Computed values

We ran r2SCAN on La3 Lu4 O12 Y1 (space group #6) and found that its optical dielectric constant calculated with r2SCAN is 4.31.
When Al3 B1 N4 (space group #6) is calculated with r2SCAN, the optical dielectric constant calculated with r2SCAN is 4.43.